Q: What does r2SCAN meta-GGA give for F migration by the interstitial mechanism in WSi2 (space group I4/mmm) (at the highest saddle for diffusion within the (001) plane, F next to 2 Si and 1 W)?
A: The shortest F-Si distance is 1.65 Å, the shortest F-W distance is 2.14 Å, the distance of F from the nearest ideal Si site is 1.06 Å and the length of F's hop is 1.17 Å.